DFT results

amorphous InGaZnO4 of low density (5.24 g/cm³), O atom (neighbours Ga at 1.87 Å (which has 4 O), In at 2.02 Å (4 O), Zn at 2.17 Å (4 O); 1.84 Å from the defect) at an O vacancy (charge +2; the missing O was bonded to 1 In, 2 Ga and 1 Zn; nearest metals Ga at 1.9 Å, Ga at 2.0 Å, Zn at 2.1 Å, In at 2.5 Å and Zn at 3.7 Å), 1 eV broadening, energy scale calibrated to ZnO's measured peak | r2SCAN with half a core hole (remark: such values missed their lab check; a learned potential made the glass; includes a lasting rearrangement of the glass) | oxygen K-edge XAS onset (0.25 Mb cross-section threshold): 530.61 eV | O K-edge absorption centroid position in the 528–548 eV window: 538.53 eV | O K-edge XAS peak position (1st of 3 peaks): 532.9 eV | O K-edge photoabsorption peak location (no. 2 of 3): 535.9 eV | O K-edge absorption peak energy (3rd of 3 peaks): 537.3 eV
rhodium silicide (space group Pnma), bound O–vacancy pair, with the vacancy on the Si site,, 2 Si and 1 Rh around the O atom, energy to form the vacancy counted, O2 gas as the O source, removed Si placed in a pure Si reservoir | r2SCAN meta-GGA (remark: not checked against measurements) | solution energy E_sol excluding zero-point energy: 1.52 eV | ZPE-corrected solution energy: 1.54 eV